rhombohedral LaPSeY [R3m] / DFT-PBEsol / softest optical mode frequency at q = 0 (negative if unstable): 121.2 cm-1 / phonon-limited basal-plane resistivity at 300 K: 16.70 μΩ·cm / c-axis electron-phonon resistivity at 300 K: 20.22 μΩ·cm / electron-phonon mass enhancement parameter λ: 0.252 / electron mean free path λ (300 K): 10.62 nm
rock-salt barium sulphide [Fm-3m] / PET-OMAD-S+D3(BJ) (machine-learned potential) / average κ<sub>L</sub> at 300 K: 6.730 W/m·K / directionally averaged lattice thermal conductivity at 300 K without isotope scattering: 6.768 W/m·K